Calculated properties

formula & space group & case & functional & remark & result \\
\hline
amorphous In-Zn oxide (In:Zn = 5:1) & - & O atom (bonded to 4 In; 3.80 Å from the defect) at an O vacancy with one H 4.1 Å away (charge +1; as H on metal; the missing O was bonded to 4 In; the metals nearest to the vacant site are In at 2.2 Å, In at 2.3 Å, In at 2.5 Å, In at 2.7 Å and Zn at 2.9 Å) & HSE06 on r²SCAN geometries & such values missed their lab check; a learned potential made the glass & NQCC C_Q for ¹⁷O -2.54 MHz \\
CH3CH2I(ads) → CH2CH2I(ads) + H(ads) on Ru(0001) with 1.3 nm⁻² of preadsorbed 2,3-dimethylbutadiene & - & 1.59 nm² cell, dmbd: 2,3-dimethylbutadiene & rev-vdW-DF2 & a reactant or product has no intact minimum; further bonds break past the saddle & length of the breaking C-H bond in the transition state 1.17 Å; abs(ν_imag) at the TS, rigid slab 79 cm-1; net adsorbate charge at the transition state from Bader analysis -0.09 e; zero-point energy correction to the forward activation energy -0.10 eV \\
HfO2 & Pca21 & Al on Hf's site next to N on O's site, charge +1, spin 1/2, on the O site with 3 Hf at a mean 2.10 Å, about C1 symmetry, nucleus: Hf with 7 O at 2.09 to 2.29 Å, 3.12 Å from the atom with the most spin & r²SCAN on HSE06 geometries & the electron may be partly the host's own; the isotropic part lacks core polarization & isotropic hyperfine coupling constant of ¹⁷⁷Hf 24.6 MHz; ¹⁷⁷Hf anisotropic hyperfine parameter b (A∥ = a + 2b) 2.05 MHz \\
NH2O⁻-mediated Ge–Si bond scission in the SiGe model cluster GeH3-SiH3 in water & - & 3 further explicit waters, etchant at 1 mol/L, direct path with no adduct & PBE0-D3(BJ)/SMD//B3LYP-D4 & this method missed its lab check; the change with temperature is unreliable; ωB97M-V's barriers for Ge and SiGe are far above those from measured etch rates & log10 of the pseudo-first-order Eyring rate constant per bond in s⁻¹ at 80 °C and 1 mol/L etchant -6.5 \\
zinc oxide ZnO & - & N_{O}–v_{Zn} pair, net spin 1 μB at charge 0 and 2 μB at charge -1, in a metastable form at charge 0 & DD-r²SCAN & one charge is never the lowest (negative U); may be a broken-symmetry spin state; such values missed their lab check & luminescence band width at 0 K for capture of an electron by the defect with charge 0 0.46 eV \\
F occupying the oxygen site in amorphous 3:2:1 In-Ga-Zn oxide & - & at an O site originally bonded to Ga at 1.98 Å, Ga at 2.11 Å, In at 2.12 Å, In at 2.19 Å & HSE06 (relaxed in HSE06) & a learned potential made the glass; not checked against measurements; one site in one model & Fermi level, counted upwards from the conduction band minimum, at which the ion takes two electrons and parts into a neutral O vacancy and a distant ion (charge +1) 0.54 eV \\
[Cu(NH2OH)3]⁺ dissolved in water & - & trigonal planar, singlet, ligand bound by 3 amine N, protonated at O on N ×3; ligand, in any protonation state: hydroxylamine & B3LYP-D4/C-PCM with no outer waters & - & length of the O–H bond to the most positive H atom 0.975 Å; zero point energy EZP 335.9 kJ mol⁻¹; coordination number of copper 3 \\
Si(111), with one OH on each top Si atom & - & ordered monolayer of the aminosilane C14H16F17NSi (O-H* + R-SiMe2(NMe2) → O-SiMe2R* + HNMe2, R = 1H,1H,2H,2H-perfluorodecyl), 3.13 molecules per nm², 2 per cell & r²SCAN+rVV10 on rev-vdW-DF2 geometries & not checked against measurements & grafting energy per molecule from the vapour onto the ungrafted surface (favourable when negative) -1.18 eV \\
OH adsorbed on the Mo(110) surface precovered with 10.7 × 10^14 CO/cm² & - & 1.12 nm² cell & rev-vdW-DF2 & - & net QTAIM charge on the adsorbate -0.56 e; adsorption-induced work function change -0.13 eV; highest-frequency harmonic mode of the adsorbate 3509 cm-1 \\
gaseous Ga(CF3)3 & - & name: tris(trifluoromethyl)gallium & binary-encounter-Bethe (BEB) theory on Hartree-Fock orbitals with an ωB97M-V threshold & this method missed its lab check; its ionization threshold is unsure & σ_max (total electron-impact ionization) 14.6 Å² \\
elementary step CH3CH2OH* → CH3CHOH* + H* on CH2CHCH2-covered Ir(111) with 2.9 preadsorbed CH2CHCH2 per nm² & - & 1.03 nm² cell & harmonic transition-state theory on RPBE//rev-vdW-DF2 & any barrier to entering the layer is left out & log10 of the reactive sticking coefficient at 300 °C, neglecting site blocking by the layer -19.0 \\
the reaction Ru(EtCp)2(g) + AlH3(N(CH3)3)(g) → RuAl(s) + 3/2 CH3CCH(g) + 23/4 C2H4(g) + HCN(g) & - & - & ωB97M(2) with measured sublimation enthalpies and rev-vdW-DF2's formation energy of the solid & the same calculation in ωB97M-V missed its lab check & ΔHr at 298 K 6.17 eV \\
protolytic elimination of CH4 from AlH(CH3)Cl + HCl to form AlHCl2 in the gas phase & - & - & ωB97X-D3(BJ) & - & reaction entropy ΔSr (298 K, 1 bar) -19.9 J/(mol K); ΔZPVE from reactants to products 11.1 kJ mol⁻¹ \\
Ru(0001)/m-HfO2(001) (P21/c)/Ru(0001) capacitor under short-circuit boundary conditions & - & 8 cation planes thick, clamped to the polar phase's lattice, twofold axis a along the polar phase's long axis, hcp Ru strained to fit the film, abrupt single-domain model & r²SCAN+rVV10 & not checked against measurements; the electrode is strained by up to 6.4% & ΔE vs. the same capacitor with a polar film -22 meV per formula unit; interface and electrostatic-field part of the energy difference from the polar capacitor 0.17 J m⁻² \\
monoclinic (P21/c) Hf0.5Zr0.5O2 with Mg on 6.25% of the cation sites and W on 6.25% of the cation sites & - & stress-free, one quasi-random Hf14Zr14Mg2W2O64 cell & HSE & - & ⟨ε^S⟩, static relative permittivity 19.3; minimum principal static dielectric constant (clamped, constant strain) 15.9; intermediate principal static dielectric constant (strain-clamped) 20.3; largest principal static dielectric constant at fixed strain 21.8 \\
clean (100) surface of copper & - & Co atom (in C6H5CoO; bonded to 6 C, and to 4 Cu of the surface) of the adsorbed product of the step CoCp(CO)2 → Co(C5H5)(CO)* + CO*, coverage 0.99 per nm² & r²SCAN on r²SCAN+rVV10 geometries & the product may have lower forms & Bader atomic charge q(Co) in the electronic ground state 0.39 e; Co Bader charge (core-hole state, incl. hole charge) 0.29 e; gain in QTAIM electron population of the adsorbate due to the core hole (exaggerates the charge transfer) 0.96 \\
clean (-111) facet of m-ZrO2 & - & ligand transfer O* + BBr3 → O-BBr2* + Br*, which hands Br to a top Zr atom (originally bonded to 6 O), 1.33 nm² cell & HSE06-D3(BJ)//r²SCAN+rVV10 & not checked against measurements; a higher saddle may lie on the way; the ligand ends on another atom; the saddle covers only a later part of the step & activation energy from the adsorbed state 0.05 eV; ΔETS (relative to the separated reactants) -3.40 eV \\
niobium carbide NbC & Fm-3m, cubic & point defect F_{i}, most stable site, F taken from F2 gas & PBEsol on rescaled r²SCAN geometries & not checked against measurements; the defect's cell may have distorted, which slightly raises its energy & solution energy without ZPE correction 1.61 eV; zero-point-corrected dissolution energy (zero-point term from r²SCAN) 1.62 eV \\
Sb2Te3 & - & recoiling Te atom, tetradymite structure, bonded to 3 Sb, 140-atom cell at 0 K, at r2SCAN+rVV10's lattice, kicked about 3° off [0001], 53° from pointing at a bonded neighbour, on a line that passes 2.3 Å from the Te atom 3.8 Å ahead, one trajectory after a recoil of 11.9 eV & RPBE on r²SCAN geometries & not checked against measurements & total formation energy of the relaxed residual defects 1.12 eV \\
amorphous InGaO_x (In/Ga = 2/1) & - & 14 O atoms (those within 4 Å of the defect) at an O vacancy holding one H (charge +1; as H on metal; the missing O was bonded to 2 In and 1 Ga; nearest metals Ga at 1.9 Å, In at 2.3 Å, In at 2.6 Å, In at 3.2 Å and In at 3.4 Å) & r²SCAN & not checked against measurements; a learned potential made the glass; without the cell's charged background, about 0.2 eV higher per unit of positive charge & average O 1s XPS binding-energy shift (initial-state approximation, referenced to the same atoms without the defect) 0.16 eV \\
single Ti adatom on bare CoSi2(111), ending in a Si-Co-Si trilayer & - & - & transition-state theory on r²SCAN+rVV10 & this method missed its lab check on barriers & k_hop per path along the easiest direction (T = 25 °C) 4.4e-17 s⁻¹; k_hop per path along the easiest direction (T = 100 °C) 3.3e-11 s⁻¹; k_hop per path along the easiest direction (T = 250 °C) 0.00016 s⁻¹; k_hop per path along the easiest direction (T = 400 °C) 0.83 s⁻¹ \\
H2 on iodine-covered, Al-terminated θ-CuAl2(001) (I coverage 7.5 nm⁻²) & - & 1.46 nm² cell & rev-vdW-DF2 & this method missed its lab check on clean surfaces; the surface itself rearranges; may include a further rebuilding of the surface & Ead (negative = bound) -0.06 eV; E_ads − E_ads(clean surface), positive if weaker -0.01 eV \\
F-43m AlSb host with germanium incorporated at 1.56% of the antimony lattice positions (2.7×10²⁰ cm⁻³) & - & periodic array of neutral dopants, at the undoped r2SCAN+rVV10 lattice, no spin-orbit coupling & r²SCAN & the same calculation in HSE06 missed its lab check & hole effective mass from the plasma frequency 0.406 m0; bare plasma frequency ωp 0.953 eV \\
pyridine adsorbed on α-cristobalite SiO2(101) with 4.9 Cl per nm² & - & coverage 0.61 per nm², intact & RPBE-D3//r²SCAN+rVV10 & not checked against measurements & energy of adsorption, negative when adsorption is favorable -0.33 eV \\
aluminum nitride AlN & - & point defect Fe_{Al}, neutral, 5 unpaired electrons & HSE06 (partly with r²SCAN force constants) + T-matrix & not checked against measurements; leaves out scattering by the defect's spin or reorientation & lowest resonant phonon-scattering frequency, sharp or broad, from the scattering phase shifts 6.1 THz \\
bare GaAs(110) & - & etch step (*As)(*Br)GaBr2 → the surface without it + GaBr3(g) (GaBr3 leaving; once the site has reacted with 3 Br2), 1.35 nm² cell & HSE06-D3(BJ)//r²SCAN+rVV10 & not checked against measurements & reaction energy (products separated) 1.36 eV \\
SiH3Cl on Si-terminated tetragonal WSi2(112) at an initial Si adatom coverage of 14.5 × 10¹⁴ cm⁻² & - & 1.24 nm² cell & optB88-vdW//rev-vdW-DF2 & the same calculation in rev-vdW-DF2 missed its lab check on clean surfaces; the surface itself rearranges; the layer rearranges into a lower form than its reference; an adsorbed state may be short-lived; the search may have missed a lower arrangement of the layer & Ead (negative = bound) -0.64 eV; E_ads − E_ads(clean surface), positive if weaker -0.25 eV \\
β-Si3N4(0001) with 6.0 NH2/nm² and 6.0 NH/nm² & - & band of the N-H stretch of weakly hydrogen-bonded NH bonded to two Si (one mode per cell) at the reacting site before the step N-H* + Ru(EtCp)(dmpd) → N-Ru(EtCp)* + Hdmpd (dmpd = 2,4-dimethylpentadienyl), 1.5 nm² cell & GGA-PBEsol & - & bond length averaged over the stretching bonds 1.040 Å \\
a Si dangling bond (backed by three Si) with added CH3 near the interface of HfO2 on Si(001) & - & 0.6 Å into the Si from interface 1, the upper (001) face of Si against HfO2 & r²SCAN & one site in one model; the site was built around H, so may be tight; a lower structure may be missing; its depth differs with its charge; not checked against measurements & E_bind (>0 = bound) relative to free CH3•, charge 0 before and after 2.04 eV; Eb (positive = bound) vs. free CH3 radical, EF = E_VBM of Si 2.04 eV; E_bind (gas-phase CH3 radical reference, >0 = bound), EF at midgap of Si 2.04 eV; passivation energy relative to a free CH3 radical (positive for binding), EF at the conduction-band edge of Si 1.91 eV \\
amorphous InZnO_x (In/Zn = 1/5) & - & Zn atom (bonded to 4 O; 3.19 Å from the defect) at an O vacancy (charge 0; the missing O was bonded to 4 Zn; nearest metals Zn at 1.7 Å, Zn at 1.8 Å, Zn at 1.9 Å, Zn at 2.1 Å and Zn at 3.2 Å) & r²SCAN & such values missed their lab check; a learned potential made the glass; it may ionize in a larger cell & C_Q(⁶⁷Zn) 11.5 MHz; quadrupolar asymmetry 0.56 \\
the reaction Ni(dmap)2* → Ni(CH3N(CH3)CH2C(CH3)O)(dmap)* + H* on Al-terminated Ni2Al3(10-11) & - & dmap: 1-dimethylamino-2-propoxide & harmonic transition-state theory on optB88-vdW//rev-vdW-DF2 & the same calculation in rev-vdW-DF2 missed its lab check on barriers & log10(k1/s⁻¹), forward step, T = 200 °C 0.7; log10(k1/s⁻¹), forward step, T = 300 °C 3.0; log10(k1/s⁻¹), forward step, T = 400 °C 4.6; log10 of the reaction probability per gas-surface collision at 300 °C 0.0 \\
gallium nitride GaN & - & Cd_{Ga}–Cd_{Ga} pair, charge -1, spin 1/2, about Cs symmetry, nucleus: Ga with 4 N at 1.90 to 1.96 Å, 3.09 Å from the atom with the most spin & PBEsol on HSE06 geometries & - & nuclear quadrupole coupling constant (NQCC) of gallium-69 -9.71 MHz; net unpaired spin inside the atomic Voronoi polyhedron -0.002 electrons \\